{"compound": "orthorhombic MnInBr3", "space_group": "Pnma, No. 62", "method": "r²SCAN+U+rVV10", "centroid of the occupied Br 4p PDOS (E_VBM = 0) [eV]": -2.88}
{"compound": "monoclinic Rb2Pb2Te2Se", "space_group": "C2/m, No. 12", "method": "r²SCAN+rVV10", "centroid of the occupied Te 5s PDOS (E_VBM = 0) [eV]": -10.66, "Te 5p PDOS per atom integrated over occupied states": 4.7, "centroid of the occupied Te 5p PDOS (E_VBM = 0) [eV]": -2.04, "Se 4p PDOS per atom integrated over occupied states": 5.0, "centroid of the occupied Se 4p PDOS (E_VBM = 0) [eV]": -1.75}